DFT results

When wurtzite GaN alloyed with Mg and Zr at 8.33% and 8.33% of the cation sites, respectively ((0001) film at 0% biaxial strain, one quasi-random Ga40Mg4Zr4N48 cell) is calculated with DFT (PBEsol) (remark: not checked against measurements), the low-frequency dielectric constant for E ⊥ c, clamped cell is 10.77 and the static dielectric tensor component ε33 at fixed strain is 13.15.
We ran r²SCAN+rVV10 on hexagonal wurtzite AlN containing lanthanum on 25% of cation sites, arranged as whole columns along [0001] (stress-free, Al36La12N48 cell) and found that its low-frequency dielectric constant for E ⊥ c, clamped cell is 13.67 and its static dielectric tensor component ε33 at fixed strain is 14.06.